First-principles data

LaRh2Ge (Cmcm) / r2SCAN meta-GGA / ε2^inter(0.5 eV) 46 / ε2^inter(0.75 eV) 31 / ε2^inter(1 eV) 28 / ε2^inter(1.25 eV) 33 / ε2^inter(1.5 eV) 24 / ε2^inter(2 eV) 21
Y2Mg2Cu3 (No. 12) / r2SCAN meta-GGA / ε2^inter(3 eV) 8.7 / ε2^inter(5 eV) 4.8
TiNiCuZn (No. 216) / r2SCAN meta-GGA / ε2^inter(0.5 eV) 51 / ε2^inter(0.75 eV) 60 / ε2^inter(1 eV) 31 / ε2^inter(1.25 eV) 18 / ε2^inter(1.5 eV) 13 / ε2^inter(2 eV) 23
Cu2PSe3 (No. 44) / r2SCAN meta-GGA / ε2^inter(0.5 eV) 5.1 / ε2^inter(0.75 eV) 13 / ε2^inter(1 eV) 7.7 / ε2^inter(1.25 eV) 4.6 / ε2^inter(1.5 eV) 3.5 / ε2^inter(2 eV) 7.1
Sc2Pd9Sn (No. 123) / r2SCAN meta-GGA / ε2^inter(3 eV) 13 / ε2^inter(5 eV) 6.9
MgGa5 (No. 189) / r2SCAN meta-GGA / ε2^inter(0.5 eV) 109 / ε2^inter(0.75 eV) 151 / ε2^inter(1 eV) 118 / ε2^inter(1.25 eV) 59 / ε2^inter(1.5 eV) 33 / ε2^inter(2 eV) 14
LaBi2Cu2O4Se2 (No. 139) / r²SCAN+rVV10 / ε2^inter(3 eV) 3.0 / ε2^inter(5 eV) 6.4
Ca2Au3Ga4 (No. 64) / r2SCAN meta-GGA / ε2^inter(0.5 eV) 137 / ε2^inter(0.75 eV) 72 / ε2^inter(1 eV) 47 / ε2^inter(1.25 eV) 38 / ε2^inter(1.5 eV) 27 / ε2^inter(2 eV) 16
ZrIrIn (No. 62) / r2SCAN meta-GGA / ε2^inter(3 eV) 17 / ε2^inter(5 eV) 12
HfRuPtCu (Pmmm) / r2SCAN meta-GGA / ε2^inter(3 eV) 26 / ε2^inter(5 eV) 11
zinc monoantimonide (ZnSb) (No. 2) / r²SCAN+rVV10 / ε2^inter(3 eV) 19 / ε2^inter(5 eV) 7.7
Ba3ScIn4 (No. 123) / r2SCAN meta-GGA / ε2^inter(0.5 eV) 59 / ε2^inter(0.75 eV) 34 / ε2^inter(1 eV) 26 / ε2^inter(1.25 eV) 20 / ε2^inter(1.5 eV) 21 / ε2^inter(2 eV) 12
Ca4BiAsN (No. 107) / r²SCAN+rVV10 / ε2^inter(3 eV) 2.2 / ε2^inter(5 eV) 9.4
La2CoCuN (P4/mmm) / r2SCAN meta-GGA / ε2^inter(3 eV) 9.3 / ε2^inter(5 eV) 6.7
TiPd4Sn (No. 12) / r2SCAN meta-GGA / ε2^inter(0.5 eV) 68 / ε2^inter(0.75 eV) 37 / ε2^inter(1 eV) 40 / ε2^inter(1.25 eV) 28 / ε2^inter(1.5 eV) 26 / ε2^inter(2 eV) 23
Y2PdPt3Si4 (P-4m2) / r2SCAN meta-GGA / ε2^inter(3 eV) 9.7 / ε2^inter(5 eV) 8.1